First-principles data

| Crystal | Symmetry | Functional | Lowest optical phonon at the zone centre (negative if imaginary) [cm⁻¹] |
|---|---|---|---|
| Cu3Ag3Sn2Bi2 | Pm | PET-OMat-S (machine-learned potential) | 14.32 |